{"compound": "rhombohedral Ta3C2 (tantalum carbide)", "space_group": "R-3m", "method": "r2SCAN", "resistivity temperature coefficient α at 300 K [% per K]": 0.43, "electrical resistivity at 77 K [μΩ-cm]": 1.8, "300 K resistivity of a 8 nm line along the most conductive of the three axes [μΩ-cm]": 21, "current-weighted carrier mean free path ℓ (300 K) [nm]": 9.5, "transport relaxation time τtr (Drude model, 300 K) [fs]": 12, "Wiedemann–Franz estimate of κe at T = 300 K [W m-1 K-1]": 52}
{"compound": "tetragonal intermetallic Pt2CuAl", "space_group": "P4/mmm", "method": "PBEsol + spin-orbit coupling", "resistivity temperature coefficient α at 300 K [% per K]": 0.35, "electrical resistivity at 77 K [μΩ-cm]": 2.5, "300 K resistivity of a 8 nm line along the most conductive of the three axes [μΩ-cm]": 30, "current-weighted carrier mean free path ℓ (300 K) [nm]": 18, "transport relaxation time τtr (Drude model, 300 K) [fs]": 25, "Wiedemann–Franz estimate of κe at T = 300 K [W m-1 K-1]": 56}
{"compound": "titanium nitride", "method": "r2SCAN", "resistivity temperature coefficient α at 300 K [% per K]": 0.43, "electrical resistivity at 77 K [μΩ-cm]": 1.2, "300 K resistivity of a 8 nm line along the most conductive of the three axes [μΩ-cm]": 21, "current-weighted carrier mean free path ℓ (300 K) [nm]": 3.8, "transport relaxation time τtr (Drude model, 300 K) [fs]": 4.8, "Wiedemann–Franz estimate of κe at T = 300 K [W m-1 K-1]": 44}
{"compound": "epsilon-Cu3Sn", "space_group": "Pmmn", "method": "r2SCAN", "resistivity temperature coefficient α at 300 K [% per K]": 0.35, "electrical resistivity at 77 K [μΩ-cm]": 1.2, "300 K resistivity of a 8 nm line along the most conductive of the three axes [μΩ-cm]": 16, "current-weighted carrier mean free path ℓ (300 K) [nm]": 16, "transport relaxation time τtr (Drude model, 300 K) [fs]": 14, "Wiedemann–Franz estimate of κe at T = 300 K [W m-1 K-1]": 120}
{"compound": "Sc4AsTe3", "space_group": "Cmmm", "method": "r2SCAN", "resistivity temperature coefficient α at 300 K [% per K]": 0.36, "electrical resistivity at 77 K [μΩ-cm]": 7.2, "300 K resistivity of a 8 nm line along the most conductive of the three axes [μΩ-cm]": 58, "current-weighted carrier mean free path ℓ (300 K) [nm]": 5.4, "transport relaxation time τtr (Drude model, 300 K) [fs]": 12, "Wiedemann–Franz estimate of κe at T = 300 K [W m-1 K-1]": 16}
{"compound": "tetragonal CaIr2Ge2 (calcium iridium germanide)", "space_group": "I4/mmm", "method": "r2SCAN", "resistivity temperature coefficient α at 300 K [% per K]": 0.36, "electrical resistivity at 77 K [μΩ-cm]": 2.6, "300 K resistivity of a 8 nm line along the most conductive of the three axes [μΩ-cm]": 25, "current-weighted carrier mean free path ℓ (300 K) [nm]": 13, "transport relaxation time τtr (Drude model, 300 K) [fs]": 17, "Wiedemann–Franz estimate of κe at T = 300 K [W m-1 K-1]": 47}
{"compound": "L12 Mg3In", "space_group": "Pm-3m", "method": "r2SCAN", "resistivity temperature coefficient α at 300 K [% per K]": 0.36, "electrical resistivity at 77 K [μΩ-cm]": 1.1, "300 K resistivity of a 8 nm line along the most conductive of the three axes [μΩ-cm]": 18, "current-weighted carrier mean free path ℓ (300 K) [nm]": 16, "transport relaxation time τtr (Drude model, 300 K) [fs]": 13, "Wiedemann–Franz estimate of κe at T = 300 K [W m-1 K-1]": 120}
{"compound": "orthorhombic PrNiGe3 (praseodymium nickel germanide)", "space_group": "Cmmm", "method": "r2SCAN", "resistivity temperature coefficient α at 300 K [% per K]": 0.35, "electrical resistivity at 77 K [μΩ-cm]": 6.0, "300 K resistivity of a 8 nm line along the most conductive of the three axes [μΩ-cm]": 41, "current-weighted carrier mean free path ℓ (300 K) [nm]": 7.6, "transport relaxation time τtr (Drude model, 300 K) [fs]": 9.9, "Wiedemann–Franz estimate of κe at T = 300 K [W m-1 K-1]": 23}